At the one-shot HSE06 on r2SCAN+rVV10 orbitals and geometries level, a free-standing (011) film of 8 cation layers cut from polar orthorhombic (Pca21) HfO2 (polar axis c, with 2 × (OH⁻ added on the positive face and H⁺ added on the negative face) per 37 Å² cell) (remark: this method missed its lab check; it may have no barrier to the lower form; sensitive to the arrangement of H; only metastable; the k-mesh can miss a band edge) shows an ionisation energy (from the bulk band edge, polarization's positive face) of 6.90 eV and an ionisation energy (from the bulk band edge, polarization's negative face) of 6.19 eV.